Computed values

## elemental silicon-I, Al_Si-Zn_Si pair, charge 0, spin 1/2, about Cs symmetry, nucleus: Si with 1 Zn at 2.32 Å and 3 Si at 2.33 to 2.36 Å, 4.06 Å from the atom with the most spin
r²SCAN on HSE06 geometries results
remark: the cell is far too small for this state
net spin within the atom's Voronoi cell: 0.003 electrons

## substitutional F at the O site in amorphous InGaZnO4 quenched at 3 K/ps, at an O site originally bonded to In at 2.06 Å, In at 2.09 Å, In at 2.10 Å
HISS results
remark: a learned potential made the glass; not checked against measurements; one site in one model
reaction energy for filling the oxygen vacancy with ½F2 (charge state 0 → +1, Fermi level at the CBM, negative if favorable): -4.39 eV
reaction energy for filling the oxygen vacancy with ½F2 (charge state +2 → +1, Fermi level at the CBM, negative if favorable): -5.91 eV

## SiO2 (amorphous, dried, strained and exposed Si, free OH: 1.4/nm²), surface Si atom (bonded to 4 O, and to O of the adsorbate; 1.5 Å below the adsorbate-free surface's top heavy atom) beside intact adsorbed EtCOOH, coverage 0.69 per nm²
r²SCAN on r²SCAN+rVV10 geometries results
remark: one small patch, and a learned potential made the glass; the surface is metastable, as it has a lower form; at best metastable, as a reacted form is lower
ground-state partial charge on Si from Bader analysis: 3.23 e
Bader charge of Si with the core hole (hole charge included): 3.37 e

## Ta at the (11-24)[1-100] symmetric tilt grain boundary in hcp Ru, substituting for Ru, 3.1 solute atoms per nm²
LAK + Landauer transport results
remark: the same calculation in r2SCAN missed its lab check on pure metals' clean boundaries; may not be converged
impurity-induced excess boundary resistance (resistance × area): -0.003 fΩ m²
area-specific resistance: 0.746 fΩ m²
mean reflection coefficient for electrons: 56.9 %
G/A (Landauer): 0.7626 ×10¹⁵ S/m²

## bare Mo(110) slab, reaction SiH2(NEt2)2 → SiH(NEt2)2* + H* (SiH2(NEt2)2 = bis(diethylamino)silane) at a full inhibitor layer of aniline (bound by aniline → C6H6N* + ½ H2; 2.6 per nm²), 1.54 nm² cell
rev-vdW-DF2//r²SCAN+rVV10 results
remark: not checked against measurements; a product has no bond to the surface, and might desorb
reaction energy to the adsorbed products, relative to the separated reactants: 0.74 eV

## ZrO2 (Pca21), interstitial Cr
r²SCAN results
remark: this charge state isn't settled
nearest-neighbour distance d_NN of Cr (neighbour: O), charge +6: 1.74 Å
nearest-neighbour distance d_NN of Cr (neighbour: O), charge +5: 1.77 Å
nearest-neighbour distance d_NN of Cr (neighbour: O), charge +4: 1.82 Å
nearest-neighbour distance d_NN of Cr (neighbour: O), charge +3: 1.89 Å
nearest-neighbour distance d_NN of Cr (neighbour: O), charge +2: 1.91 Å
nearest-neighbour distance d_NN of Cr (neighbour: O), charge +1: 1.95 Å

## TiN(001)–amorphous Al2O3–TiN(001) junction, Al atom (bonded to 6 O at 1.84 to 2.18 Å; 4.1 Å into the amorphous Al2O3 from the electrode's outer plane) in a stack
PBEsol ΔSCF on r²SCAN geometries results
remark: atoms' shifts narrowly missed their lab check; one small model of the interface; the stack has a lower, rebuilt form; the oxide's binding energies are probably too high
XPS binding energy of Al 2p with respect to the Fermi level, calibrated to a single experimental line: 76.25 eV

## free-standing (011) slab of polar orthorhombic (Pca21) HfO2 with 8 cation layers, polar axis c, with 1 × (O²⁻ added on the positive face and O²⁻ taken off on the negative face) per 37 Å² cell
r²SCAN+rVV10 results
remark: not checked against measurements; it may have no barrier to the lower form; only metastable
average nearest-neighbour bond length in cation plane 1 starting from the polarisation's positive face: 2.005 Å
average nearest-neighbour bond length in cation plane 2 starting from the polarisation's positive face: 2.112 Å
average nearest-neighbour bond length in cation plane 3 starting from the polarisation's positive face: 2.150 Å
average nearest-neighbour bond length in cation plane 4 starting from the polarisation's positive face: 2.152 Å
average nearest-neighbour bond length in cation plane 5 starting from the polarisation's positive face: 2.145 Å
average nearest-neighbour bond length in cation plane 6 starting from the polarisation's positive face: 2.123 Å